According to r2SCAN, an O atom (bonded to 1 In, 1 Ga and 2 Zn; 2.75 Å from the defect) at interstitial H (charge -1; as H on metal; nearest metals Ga at 1.6 Å, Zn at 2.0 Å, Ga at 2.8 Å, In at 3.0 Å and Ga at 3.3 Å) in amorphous InGaZnO4 (a-InGaZnO4) (remark: such values missed their lab check; a learned potential made the glass; usually not the lowest form at this charge; includes a lasting rearrangement of the glass) has a quadrupole coupling C_Q of ¹⁷O of -2.48 MHz and a field-gradient asymmetry η of 0.78. According to transition-state theory on ωB97M-V//r2SCAN+rVV10, the reaction O-H* + HfCp2Me2 → O-Hf(C5H5)2Me* + CH4 (HfCp2Me2 = bis(cyclopentadienyl)dimethylhafnium) at a full inhibitor layer of (dimethylamino)trimethylsilane (bound by SiMe3(NMe2) + H* → SiC3H9* + C2H7N; 2.8 per nm²), less one molecule per cell, on a-SiO2 (4.1 OH/nm²) (lateral cell area 1.45 nm², under 10 Pa of gas) (remark: not checked against measurements; one patch of a glass that a learned potential made; the slab has a lower form; with estimated vibrations) has a log10 of the net rate per site in s⁻¹, ignoring competing reactions (150 °C) of -5.3, a log10 of the net rate per site in s⁻¹, ignoring competing reactions (250 °C) of -4.7 and a log10 of the net rate per site in s⁻¹, ignoring competing reactions (350 °C) of -4.3. At the r2SCAN+rVV10 level, a surface Ru atom (bonded to H and 9 Ru, and to C of the adsorbate; 0.1 Å above the adsorbate-free surface's top heavy atom) beside reacted HCOOH (split into CHO2 (on Ru) and H (on Ru)) on bare Ru(0001) (coverage 0.99 per nm²) (remark: other products may be lower) shows a bond length Ru-H of 1.84 Å, a shortest bond length Ru-Ru of 2.65 Å, a longest bond length Ru-Ru of 2.78 Å and a bond length Ru-C (to the adsorbate) of 2.03 Å.